Simulation summary

With HSE06 on r²SCAN geometries, we obtain for a Zn atom (bonded to 4 O; 3.88 Å from the defect) at interstitial H (charge +1; as a hydroxyl; nearest metals Ga at 2.2 Å, Zn at 2.3 Å, Zn at 2.3 Å, Zn at 2.7 Å and Zn at 2.8 Å) in amorphous In-Ga-Zn oxide (In:Ga:Zn = 1:3:6) (remark: such values missed their lab check; a learned potential made the glass; includes a lasting rearrangement of the glass) a nuclear quadrupole coupling constant C_Q of ⁶⁷Zn of 40.0 MHz.